Within DFT (PBEsol), O6Pb2ScTa [Pmm2] is found to have a me* of 0.32 m0. beta-InSe (-4.5% biaxial strain in (0001), no Poisson relaxation) was studied in DFT-LDA, where its me* equals 0.09 m0. Measurements on unstrained InSe (phase not stated) find an electron mass of 0.143 m_e. Y3AlN4 [Pm] was studied in DFT (PBEsol), where its me* equals 0.34 m0. Within DFT (PBEsol), a 2D sheet of BiSbSnTe4 (uniaxial strain εyy = +2%, y in-plane and ⊥ shortest lattice vector) is found to have a me* of 0.11 m0. Mo2S3Te5W2 [Pm] (ε_[100] = +1.5%, uniaxial) was studied in optB88-vdW, where its me* equals 0.72 m0. Within r2SCAN meta-GGA, O16Si3Sn9 [C222] (remark: doubtful) is found to have a me* of 0.50 m0. Within optB88-vdW, O8Si3Ti [P3m1] (under biaxial strain of +4.5% in the (10-10) plane) (remark: doubtful) is found to have a me* of 5.37 m0. CsH2O4P [P2_1/m] was studied in LAK, where its me* equals 0.47 m0. AsB2N [P-6m2] (with the lattice vectors of B2NP) was studied in r2SCAN+rVV10, where its me* equals 0.06 m0. SiO2 [P1] (-2.4% biaxial strain in the (001) plane) was studied in DFT (PBEsol), where its me* equals 0.58 m0. Experiment gives SiO2 (amorphous) an electron mass of 0.5 m_e (film, tunnelling effective mass, thermally grown thin oxide, Fowler-Nordheim tunnelling). Within PBEsol+D3(BJ), Mg5O6Zn [Cmmm] (at a pressure of 4 GPa) is found to have a me* of 0.33 m0. Within DFT (PBEsol), InN5Sc2Y2 [R3m] (ε_[0001] = -1.5%, uniaxial) is found to have a me* of 0.34 m0. Within DFT (PBE), CsCu3S2 [P-3m1] (ε_[1-100] = -3%, uniaxial) (remark: doubtful) is found to have a me* of 0.48 m0. Within DFT (PBEsol), C2HfSi [P6_3mc] is found to have a me* of 0.48 m0. Within DFT (PBEsol), LuGaO3 [C2/m] is found to have a me* of 0.34 m0. BaCaO6Zr2 [Fm-3m] was studied in vdW-DF-cx, where its me* equals 0.49 m0.